DFT results

In experiments on YSe (NaCl type, Fm-3m) at ambient pressure, a = 5.711 Å (298 K). We ran DFT-PBEsol on NaCl-type YSe (at 0.5 GPa) and found that its lattice parameter a is 5.681 Å, its D_calc is 6.082 g/cm3, its avg. NN distance rNN is 2.841 Å, its minimum first-shell coordination distance d_min of Y is 2.841 Å, its longest Y–X distance (X = first-shell neighbor) is 2.841 Å and its volume change is -0.561 %.

We ran DFT-PBE on PbCo2ZrO6 (P4/mmm) (remark: doubtful) and found that its net spin moment is 0.05 μ_B/atom.

We ran EAM (force field) on γ-TiCu (P4/nmm) (-1% uniaxial strain along [001]) and found that its strain energy per atom is 0.162 meV atom⁻¹ and its applied uniaxial stress (σ > 0 for tension) is -0.461 GPa.

We ran HSE03 on SnGe2O6 (C222) and found that its theoretical lowest direct band-gap energy E_dir is 4.118 eV.

When MoFeP (Pnma) (+1.5% axial strain in the [001] direction) is calculated with DFT-PBEsol, the mean atomic volume is 11.9 Å³/atom.

We ran PET-MAD-S 1.6 (machine-learned potential) on SiGe2Sb4 (P2_1/m) and found that its E_form is 0.35 eV/atom.

We ran DFT-PBEsol on La2ScFeO6 (R-3) (at 10 GPa) and found that its net spin moment is 0.10 μ_B/atom.

When Sc3GaGe (Pm-3m) is calculated with rev-vdW-DF2, the mean atomic volume is 25.0 Å³/atom.

We ran DFT (LDA) on tetradymite-type Sb2SeTe2 (+2.4% axial strain in the [0001] direction) and found that its min. optical phonon freq. at Γ (imag. as negative) is 48.68 cm^-1.

When CdHgZn3Te5 (Cc) is calculated with DFT-PBE, the theoretical band gap is 0.70 eV.

When Re4S2SeTe5 (Pm) is calculated with LDA (VWN), the DOS within ~0.4 eV of EF is 0.312 states/eV per atom.

When Li2BiNbO6 (R3) (-2% equibiaxial strain in (10-10)) is calculated with DFT-PBE, the mean atomic volume is 11.1 Å³/atom.

When NiMo2 (P-3m1) (on the lattice of NiAl2) is calculated with DFT-PBEsol, the ρλ along the c-axis is 9.476 10⁻¹⁶ Ω m².

We ran DFT-PBEsol on Ga3SbAs2 (P3m1) and found that its lattice parameter a is 4.114 Å, its unit-cell edge length c is 10.08 Å, its D_calc is 5.402 g/cm3 and its avg. NN distance rNN is 2.480 Å.

We ran DFT-PBEsol on Ti2CuAl (Cmmm) (+2.4% axial strain in the [100] direction) and found that its mean atomic volume is 14.9 Å³/atom.

We ran DFT-PBEsol on a two-dimensional crystal of NbSnSe4 (cell parameters taken from NbSnS4) and found that its DOS within ~0.2 eV of EF is 0.410 states/eV per atom.